Calculated properties

crystal, space group, case, method, result
Ta3Pd, Cmmm, "(100) surface, 10.3 Å film", HSE06 hybrid DFT, density of states within about 0.2 eV of the Fermi level 0.737 states/eV per atom
Zn4FeZr5, "P4/mmm, #123", -, DFT (PBEsol), density of states within about 0.2 eV of the Fermi level 0.451 states/eV per atom; spin polarisation near the Fermi level 6.73 %; shear modulus (Hill average) 37.07 GPa; Young's modulus (Hill average) 101.1 GPa; elastic constant C11 169.0 GPa; elastic constant C12 101.9 GPa
(110) Sn5Te6 surface, "C2/m, #12", 6.2 Å thick, r2SCAN meta-GGA, density of states within about 0.2 eV of the Fermi level 0.421 states/eV per atom
(10-10) Bi2Ti6P surface, "P-62m, #189", 6.3 Å thick, AM05, density of states within about 0.2 eV of the Fermi level 1.195 states/eV per atom
(10-11) Ti6ZrSb6 surface, "P6/mmm, #191", 8.6 Å thick, DFT (PBEsol), density of states within about 0.2 eV of the Fermi level 0.905 states/eV per atom
ZnNiRuSc, "F-43m, #216", -, BLYP, density of states within about 0.2 eV of the Fermi level 0.662 states/eV per atom; mean Fermi velocity 3.991 10⁵ m/s
Al3Sc2Ge2, -, "film, in (100) orientation,, approximately 10 Å thick, indexed in the ordered unit cell, with In on the outermost Al sites", r2SCAN meta-GGA, density of states within about 0.2 eV of the Fermi level 0.445 states/eV per atom
(110) Ir8Ru surface, "I4/mmm, #139", 22.9 Å thick, DFT (PBEsol), density of states within about 0.2 eV of the Fermi level 0.915 states/eV per atom
(100) Ga2Pt2Ca surface, "I4/mmm, #139", 8.2 Å thick, HSEsol, density of states within about 0.2 eV of the Fermi level 0.338 states/eV per atom
(100) CoYSi surface, "P4/nmm, #129", 5.9 Å thick, BEEF-vdW, density of states within about 0.2 eV of the Fermi level 0.941 states/eV per atom
(110) InSc3Mg surface, "Cmcm, #63", 9.1 Å thick, r2SCAN meta-GGA, density of states within about 0.2 eV of the Fermi level 1.398 states/eV per atom
(010) Cu4Pt7 surface, "P-1, #2", 9.2 Å thick, r²SCAN+SOC, density of states within about 0.2 eV of the Fermi level 0.934 states/eV per atom